First-principles data

[LAK] carbon interstitial in an ruthenium(0001)/amorphous Al2O3/ruthenium(0001) stack, separation of 1.1 Å from the electrode's top atomic plane facing interface 1, areal concentration 10.5×10¹³ cm⁻² (remark: one site in one model; only its sign was checked against measurements): electron Schottky barrier shift (positive if the effective work function rises) = 0.05 eV
[r2SCAN] a Ti vacancy in a stack of monoclinic HfO2(010) between TiN(001) electrodes with 7.5 more O per nm², in the electrode's outer plane at interface 1, at a site bonded to 5 N + 1 O, 9.4×10¹³ per cm² (remark: one site in one model; includes another atom's leaving its site; includes a wider rearrangement of the stack; another form of the defect shifts it differently; only its sign was checked against measurements): electron Schottky barrier shift (positive if the effective work function rises) = -0.11 eV